{"compound": "F-43m AlSb(110) on R-3m KErTe2(10-14)", "method": "r2SCAN+rVV10 with HSE06 band edges", "remark": "4f levels left out", "hole barrier from AlSb into KErTe2 [eV]": 0.472, "electron barrier from KErTe2 into AlSb [eV]": 0.379}
{"compound": "tetragonal SrBeSiO4(116)", "space_group": "P4122, #91", "method": "r2SCAN meta-GGA", "γ_surf [J m-2]": 1.1}
{"compound": "P63mc gallium nitride (11-20) grown on P31c silicon nitride (10-10)", "method": "r2SCAN+rVV10", "work of interfacial separation [J m-2]": 2.15, "minimum interfacial distance [Å]": 1.72, "interfacial dipole energy [eV]": -2.27}
{"compound": "Fm-3m aluminum(100) grown on I41/amd hafnium silicate (110)", "method": "r2SCAN+rVV10", "minimum interfacial distance [Å]": 1.84, "interfacial dipole energy [eV]": 0.300}